Computed values

Formula & Theory & Remark & Result \\
\hline
diffusion of Cu through the fcc Ir lattice & RPBE & the same calculation in r2SCAN missed its lab check & energy of the substitutional Cu above the most stable state of Cu there 0.00 eV; energy of the pair of substitutional Cu and a vacancy on Ir sites above the most stable state of Cu there 1.57 eV \\
boundary diffusion of Cu in hcp Ru along the (20-21)[1-210] symmetric tilt boundary & r2SCAN meta-GGA & this method missed its lab check & energy of the substitutional Cu above the most stable state of Cu there 0.00 eV; energy of the pair of substitutional Cu and a vacancy on Ru sites above the most stable state of Cu there 1.84 eV \\